HSE06 hybrid DFT gives a carbon dopant on an oxygen site paired with a silicon dopant on a zirconium site (C_O–Si_Zr) in monoclinic zirconium dioxide (charge -1, spin 1/2, on the O site with 4 Zr at a mean 2.21 Å, about C1 symmetry, nucleus: Zr with 6 O at 2.04 to 2.30 Å and 1 C at 2.38 Å, 2.38 Å from the atom with the most spin) (remark: this charge is never the stable one) a net f spin on the atom (in its PAW sphere) of 0.001 electrons.
ωB97M-V/SMD//B3LYP-D4 gives the second transition state in the aqueous cleavage of the In-P bond of In(OH)2(H2O)-PH2 (a cluster model of InP) by acetic acid (3 further explicit waters, etchant at 1 mol/L, a path on which the metal first binds the new group; at this point: In-O forms) a In-P Wiberg bond order (bond to the leaving group) of 0.89, an intrinsic atomic orbital charge on the central In of 1.31 e, an intrinsic atomic orbital charge on the leaving P of -0.29 e and a In-O Wiberg bond order (forming bond) of 0.13.
r2SCAN meta-GGA predicts that an In atom (bonded to 5 O; 2.62 Å from the defect) (the lower in shift of 2 such) at interstitial H (charge +1; as a hydroxyl; nearest metals In at 2.6 Å, In at 2.6 Å, In at 2.6 Å, Zn at 2.7 Å and Zn at 3.0 Å) in a-InGaZnO4 obtained at a quenching rate of 3 K ps⁻¹ (remark: not checked against measurements; a learned potential made the glass; without the cell's charged background, about 0.2 eV higher per unit of positive charge; with the core hole its sign may differ) has an initial-state In 1s binding-energy shift (relative to its element's mean in the defect-free film) of 0.35 eV and an initial-state In 1s binding-energy shift (relative to the same atom without the defect) of 0.15 eV.
r2SCAN meta-GGA predicts that Ga on Al's site next to a vacancy of Al in wurtzite AlN (P63mc) (net spin 1 μB at charge -2 and 0 μB at charge -3, in a metastable form at charge -2) (remark: this method missed its lab check) has a transition level above valence band (-2/-3) of 2.38 eV and a transition level below conduction band (-2/-3) of 2.53 eV.
r2SCAN meta-GGA predicts that one impact of a neutral 50 eV Ar atom on free monolayer of h-BN (incident along the normal, aimed at a point 0.1 Å from the highest B atom, on a line that passes 0.10 Å from B at the top and 1.38 Å from N at the top, slab at 0 K) (remark: not checked against measurements; one trajectory, not a mean) has a lasting energy change (of the relaxed slab and whatever left it, at rest, over the untouched slab and the free projectile) of 16.30 eV.
PBEsol ΔSCF on r2SCAN+rVV10 geometries predicts that a Si atom (in Cl3Si; bonded to 3 Cl, and to O of the surface) of the adsorbed product of the step Si2Cl6 → SiCl3* + SiCl3* (SiCl3 = trichlorosilyl) on clean rutile TiO2(110) (coverage 0.87 × 10¹⁴ cm⁻²) (remark: its lab check passed, but had no case like this; the product may have lower forms) has a core-level Si 2p3/2 binding energy (from the vacuum level of the adsorbate-free surface, calibrated to one measured line) of 108.54 eV.
r2SCAN meta-GGA predicts that a bismuth dopant on a magnesium site (Bi_Mg) in cubic MgZn3Se4 (P-43m, #215) (atomically ordered alloy) has a unpaired electrons (charge +1) of 0.0 and a unpaired electrons (charge 0) of 1.
PBE0-D3(BJ)//ωB97X-D3(BJ) predicts that gaseous IrO(hfac)(CO) (hfac: hexafluoroacetylacetonate) (remark: the singlet is spin-contaminated, so the true gap may be twice this; strong spin-orbit coupling is left out) has an energy of the singlet relative to the triplet of 27.6 kJ/mol.